Computed values

Crystal	Symmetry	System	Functional	Remark	Result
amorphous In-Ga-Zn oxide (In:Ga:Zn = 2:3:1)	-	Ga atom (bonded to 4 O at 1.84 to 1.96 Å), defect-free, quenched sample 3	r²SCAN with semicore states	such values missed their lab check; a learned potential made the glass	C_Q (e²qQ/h) of ⁷¹Ga -26.0 MHz
reaction between H3PO4 and In(OH)2(OInF2(H2O))(H2O) forming P(O)(OH)2(OInF2(H2O)) and In(OH)3(H2O) in aqueous solution	-	1 molar in pure water, molecules treated as undissociated, explicit solvent omitted	LC-ωPBE-D3(BJ)/SMD//B3LYP-D4	checked against only a few measurements	change in Gibbs energy on reaction at 25 °C 5.5 kJ/mol
wurtzite AlN	P63mc, #186	manganese at the aluminum position (Mn_Al), charge +1, spin 3/2, about Cs symmetry, nucleus: Al with 4 N at 1.87 to 1.94 Å, 3.13 Å from the atom with the most spin	DD-PBE0 on HSE06 geometries	-	²⁷Al nuclear quadrupole coupling constant (NQCC) 4.91 MHz; Voronoi atomic spin population ρ 0.006 electrons
α-cristobalite SiO2(101) surface with 4.9 single silanol groups per nm²	-	band of the Hf-O stretch of O bonded to C and Hf (the lower in wavenumber of 2 such; one mode per cell) at the reacting site after the step O-H* + Hf(OEt)4 → O-Hf(OEt)3* + EtOH, cell covering 1.6 square nanometres	PBEsol	such values missed their lab check in r2SCAN+rVV10; the product may have lower forms	wave number (harmonic) 514 cm-1
surface reaction Nb(CH3)3Cl2(a) → Nb(CH3)2Cl2(a) + CH3(a) on Si-terminated NbSi2(10-12) with Cl preadsorbed at 7.8 atoms nm⁻²	-	1.53 nm² of surface per periodic cell	rev-vdW-DF2	the layer has a lower arrangement that the search missed; the surface itself rearranges; DFT didn't follow the whole path	niobium-carbon distance in the activated complex (bond being broken) 2.34 angstrom; modulus of the imaginary harmonic frequency of the transition structure on a rigid slab 171 cm-1; Q_ads^TS (Bader, net) 0.07 e; change in forward activation energy on including zero-point energy -0.02 eV
cubic Ru	Fm-3m, #225	biaxial tension, εxx = εyy, σzz = 0, z ⊥ (100)	r²SCAN	run without spin, though a magnetic state lies lower at the highest stress	relative volume change at 0.8% biaxial strain 0.8 %; relative volume change at 2% biaxial strain 2.1 %; relative volume change at 4% biaxial strain 4.3 %
reaction Cu(hfac)(cod)* → Cu(hfac)* + cod* on Al-terminated θ-CuAl2(001) precovered with 3.8 CH3 per nm²	-	1.83 nm² cell, cod: 1,5-cyclooctadiene, hfac: hexafluoroacetylacetonate	rev-vdW-DF2	the saddle has no imaginary mode on a rigid slab; the surface itself rearranges; the search may have missed a lower arrangement of the layer; further bonds break past the saddle	copper-carbon distance in the activated complex (bond being broken) 4.13 angstrom; Q_ads^TS (Bader, net) -2.77 e; change in forward activation energy on including zero-point energy -0.04 eV
the aqueous oxidation of the Si-C bond of Si(OH)F2-CH2SiH3 (a cluster model of SiC or SiCO) by H2SO5	-	3 further explicit waters, etchant at 1 mol/L, its parts already together, multistep oxidation	ωB97M-V/SMD//B3LYP-D4	this method missed its lab check; in ωB97M-V/SMD it lies below a neighboring minimum, so is no barrier from that side	ΔG at 25 °C from the separated reactants to the first transition state (Si–O bond formation with hydrogen transfer) 66.1 kJ/mol
freestanding (010)-oriented ZrO2 thin film 6 cation layers thick, cut from the ferroelectric orthorhombic Pca2_1 phase	-	polar axis c, 2×1 cell, bare, doped with 2 N for O and 1 O vacancy per 54 Å² cell, dopants in the outermost cation layer	one-shot HSE06 on r²SCAN+rVV10 orbitals and geometries	not checked against measurements; the k-mesh can miss a band edge	IP (surface near the dopants) 7.34 eV; E_vac − E_VBM at the far surface 8.41 eV; electron affinity (E_vac − EC), near-dopant face 2.78 eV; depth of the conduction band minimum below the vacuum level of the far face 3.84 eV; calculated band gap Eg (counting any surface states) 4.56 eV
amorphous In-Ga-Zn oxide (In:Ga:Zn = 10:1:1)	-	O atom (neighbours Ga at 1.85 Å (which has 4 O), In at 2.05 Å (4 O), In at 2.46 Å (6 O); 3.06 Å from the defect) at an O vacancy (charge +1; the missing O was bonded to 3 In; nearest metals In at 2.2 Å, In at 2.3 Å, In at 2.8 Å, Zn at 3.6 Å and In at 3.7 Å)	HSE06 on r²SCAN geometries	not checked against measurements; a learned potential made the glass; it may ionize in a larger cell; this form is never the stable one in HSE06	contact hyperfine parameter for O-17 -41.4 MHz; ¹⁷O hyperfine principal value (smallest in magnitude) -31.4 MHz; ¹⁷O hyperfine coupling Ayy (intermediate-magnitude principal value) -31.7 MHz; ¹⁷O hyperfine coupling Azz (largest-magnitude principal value) -61.1 MHz
SiO2 on the basal planes of 4H-SiC	-	Si atom (bonded to 3 O at 1.61 to 1.81 Å and 1 Si at 2.59 Å; 2.2 Å from the defect's centre; 2.0 Å into the amorphous SiO2 from the interface at the Si face (0001) of 4H-SiC) at an O vacancy with added 2 H (charge +2; 1.2 Å into the amorphous SiO2 from the interface at the Si face (0001) of 4H-SiC) in a stack	PBEsol ΔSCF on HSE06 geometries	atoms' shifts narrowly missed their lab check; one small model of the interface; the passivant doesn't stay bonded at the defect; the frozen core made Si's shifts 12% too large in test molecules	Si 2p core-level shift relative to the same atom in the defect-free structure 0.69 eV; contribution of initial-state effects to the silicon 2p XPS shift compared with the same atom without the defect 1.57 eV; Si 2p chemical shift due to final-state effects, relative to the same atom in the defect-free system -0.88 eV
H/Ge(110) at a coverage of one H on every top-layer Ge atom	-	etch step (*Ge)(*GeH)2Ge(OH) + HF(g) → (*GeH)2GeF(OH) + *GeH (HF breaking the Ge-Ge back bond), computational cell spanning 1.36 nm² in the surface plane	r²SCAN+rVV10	not checked against measurements	E_ads of the reactant (negative if bound) -0.55 eV; E_rxn (product minus isolated reactants) -0.04 eV